DFT results

[r2SCAN+U fit to orders, Monte Carlo] cobalt manganese fluoride (Co2Mn3F10) (C2/m, no. 12), transition: Curie: Curie temperature by the fit to orders = 67 K
[r2SCAN fit to orders, Monte Carlo] Cr5KN4O2 (P-3m1, no. 164), transition: Curie: Curie temperature by the fit to orders = 440 K